Simulation summary

lone Sn adatom on stepped Ag(111) at the B step (triangular microfacet) by RPBE (remark: the same calculation in r2SCAN+rVV10 missed its lab check on barriers; the adatom is metastable, as it's lower once it enters or rearranges the surface) -> hopping barrier on the upper terrace 0.019 eV, hopping barrier along the step's foot 0.267 eV, barrier for descending the step by a hop, from its upper edge 0.478 eV, Ehrlich-Schwoebel barrier by a hop (descent saddle less terrace saddle) 0.435 eV, barrier for descending the step by exchange, from its upper edge 0.000 eV, Ehrlich-Schwoebel barrier by exchange (descent saddle less terrace saddle) -0.043 eV
single Zr adatom at a type-A step edge (square microfacet) of Pt(111) by r2SCAN+rVV10 (remark: this method missed its lab check on barriers; the adatom is metastable, as it's lower once it enters or rearranges the surface; the slab's magnetism may be an artefact) -> hopping barrier on the upper terrace 0.138 eV, hopping barrier along the step's foot 0.716 eV, barrier for descending the step by exchange, from its upper edge 0.046 eV, Ehrlich-Schwoebel barrier by exchange (descent saddle less terrace saddle) -0.012 eV
a single Ti adatom at a B step (with a triangular microfacet) of Au(111) by RPBE (remark: the same calculation in r2SCAN+rVV10 missed its lab check on barriers; the adatom is metastable, as it's lower once it enters or rearranges the surface) -> hopping barrier on the upper terrace 0.123 eV
lone Nb adatom on stepped Ir(111) at the B step (triangular microfacet) by RPBE (remark: the same calculation in r2SCAN+rVV10 missed its lab check on barriers) -> hopping barrier on the upper terrace 0.463 eV, hopping barrier along the step's foot 0.663 eV, barrier for descending the step by a hop, from its upper edge 0.777 eV, Ehrlich-Schwoebel barrier by a hop (descent saddle less terrace saddle) 0.444 eV, barrier for descending the step by exchange, from its upper edge 0.446 eV, Ehrlich-Schwoebel barrier by exchange (descent saddle less terrace saddle) 0.114 eV
a single Pt adatom at a B step (with a triangular microfacet) of Co(0001) by r2SCAN+rVV10 (remark: this method missed its lab check on barriers; the adatom is metastable, as it's lower once it enters or rearranges the surface) -> hopping barrier on the upper terrace 0.045 eV, hopping barrier along the step's foot 0.433 eV, barrier for descending the step by a hop, from its upper edge 0.748 eV, Ehrlich-Schwoebel barrier by a hop (descent saddle less terrace saddle) 0.513 eV
single Zn adatom at a type-A step edge (square microfacet) of Cu(111) by r2SCAN+rVV10 (remark: this method missed its lab check on barriers) -> hopping barrier on the upper terrace 0.056 eV, hopping barrier along the step's foot 0.280 eV, barrier for descending the step by a hop, from its upper edge 0.298 eV, Ehrlich-Schwoebel barrier by a hop (descent saddle less terrace saddle) 0.236 eV, barrier for descending the step by exchange, from its upper edge 0.386 eV, Ehrlich-Schwoebel barrier by exchange (descent saddle less terrace saddle) 0.324 eV
single Ta adatom at a type-A step edge (square microfacet) of Os(0001) by r2SCAN+rVV10 (remark: this method missed its lab check on barriers) -> hopping barrier on the upper terrace 0.605 eV, hopping barrier along the step's foot 1.211 eV, barrier for descending the step by a hop, from its upper edge 1.272 eV, Ehrlich-Schwoebel barrier by a hop (descent saddle less terrace saddle) 0.840 eV, barrier for descending the step by exchange, from its upper edge 0.890 eV, Ehrlich-Schwoebel barrier by exchange (descent saddle less terrace saddle) 0.458 eV
single Bi adatom at a type-A step edge (square microfacet) of Re(0001) by RPBE (remark: the same calculation in r2SCAN+rVV10 missed its lab check on barriers) -> hopping barrier on the upper terrace 0.044 eV, hopping barrier along the step's foot 0.688 eV, barrier for descending the step by a hop, from its upper edge 0.226 eV, Ehrlich-Schwoebel barrier by a hop (descent saddle less terrace saddle) 0.241 eV
single Ru adatom at a close-packed step on vicinal Pd(100) by r2SCAN+rVV10 (remark: this method missed its lab check on barriers; the adatom is metastable, as it's lower once it enters or rearranges the surface; the slab's magnetism may be an artefact) -> hopping barrier on the upper terrace 1.150 eV, hopping barrier along the step's foot 0.693 eV, barrier for descending the step by a hop, from its upper edge 1.485 eV, Ehrlich-Schwoebel barrier by a hop (descent saddle less terrace saddle) 0.484 eV, barrier for descending the step by exchange, from its upper edge 0.490 eV, Ehrlich-Schwoebel barrier by exchange (descent saddle less terrace saddle) -0.511 eV
single Fe adatom at a type-A step edge (square microfacet) of Zn(0001) by r2SCAN+rVV10 (remark: this method missed its lab check on barriers; the adatom is metastable, as it's lower once it enters or rearranges the surface; it may sink or react before it hops; a lower route may have been missed; probably depends on the cell's size) -> hopping barrier on the upper terrace 0.223 eV
lone Sb adatom on stepped Ru(0001) at the B step (triangular microfacet) by DFT-PBEsol (remark: the same calculation in r2SCAN+rVV10 missed its lab check on barriers) -> hopping barrier on the upper terrace 0.231 eV, hopping barrier along the step's foot 0.525 eV, barrier for descending the step by a hop, from its upper edge 0.690 eV, Ehrlich-Schwoebel barrier by a hop (descent saddle less terrace saddle) 0.533 eV, barrier for descending the step by exchange, from its upper edge 0.995 eV, Ehrlich-Schwoebel barrier by exchange (descent saddle less terrace saddle) 0.838 eV
single Rh adatom at an A-type step on Rh(111) with Si in every other edge site by RPBE (remark: the same calculation in r2SCAN+rVV10 missed its lab check on barriers; the adatom is metastable, as it's lower once it enters or rearranges the surface; relaxed in another spin state, of nearly the same energy; the added element's arrangement is assumed) -> hopping barrier on the upper terrace 0.128 eV, barrier for descending the step by a hop, from its upper edge 0.556 eV, Ehrlich-Schwoebel barrier by a hop (descent saddle less terrace saddle) -0.319 eV, barrier for descending the step by exchange, from its upper edge 0.094 eV, Ehrlich-Schwoebel barrier by exchange (descent saddle less terrace saddle) -0.781 eV
single Ti adatom at a close-packed step on vicinal V(110) by RPBE (remark: the same calculation in r2SCAN+rVV10 missed its lab check on barriers) -> hopping barrier on the upper terrace 0.089 eV, hopping barrier along the step's foot 0.198 eV, barrier for descending the step by a hop, from its upper edge 1.122 eV, Ehrlich-Schwoebel barrier by a hop (descent saddle less terrace saddle) 1.203 eV, barrier for descending the step by exchange, from its upper edge 0.341 eV, Ehrlich-Schwoebel barrier by exchange (descent saddle less terrace saddle) 0.422 eV